Formula  System  Method  Remark  Infrared intensity per cell for polarization perpendicular to the surface [km/mol]
hydroxylated α-cristobalite SiO₂(101) (single silanols, 4.9 OH/nm²)  band of the antisymmetric C-H stretch of CH3 bonded to Al (4 modes per cell) at the reacting site after the step O-SiMe3* + AlMe3 → O-AlMe2* + SiMe4 (earlier: SiMe3(NMe2) binds at O-H and loses NMe2 as HNMe2), 1.6 nm² per periodic cell  rev-vdW-DF2  not checked against measurements; the product may have lower forms  24
bare p(2x2) Si(100) slab with buckled Si–Si dimers  band of the C-H stretch of CH bonded to two C and Hf (5 modes per cell) at the reacting site after the step HfCp(NMe2)3 → Hf(C5H5)(NMe2)2* + NMe2*, 1.2 nm² per periodic cell  GGA-PBEsol  not checked against measurements; the product may have lower forms  6.0
amorphous InGaZnO4 with 6.9 OH per nm²  band of the antisymmetric deformation of CH3 bonded to N (4 modes per cell) at the reacting site before the step O-H* + O-SiMe2(NMe2)* → (O)2SiMe2* + HNMe2 (earlier: SiMe2(NMe2)2 binds at O-H and loses NMe2 as HNMe2), 1.2 nm² cell  GGA-PBEsol  not checked against measurements; one small patch, and a learned potential made the glass  4.7